With RPBE ΔSCF on r2SCAN+rVV10 geometries, we obtain for a surface Cu atom (bonded to 8 Cu, and to Cl and Zr of the adsorbate; 0.1 Å above the adsorbate-free surface's top heavy atom; one of 4 alike) beside intact adsorbed ZrCl4 on clean (100) surface of copper (coverage 0.99 × 10¹⁴ cm⁻²) (remark: its lab check passed, but had no case like this) a Cu 2p3/2 core-level binding energy (CLBE, Fermi-level reference, aligned to one measured peak) of 932.51 eV and a Cu 2p3/2 binding energy shift relative to the substrate peak of -0.30 eV.